Simulation summary

compound	space group	method	result
RbKCa2P2	P4mm	DFT (r2SCAN)	atomic volume 32.2 A^3/atom
In₆NP₅	P3m1, trigonal	PET-MAD-S 1.6 (machine-learned potential)	lowest q = 0 optical phonon frequency ν_opt (minus sign if imaginary) 34.21 cm^-1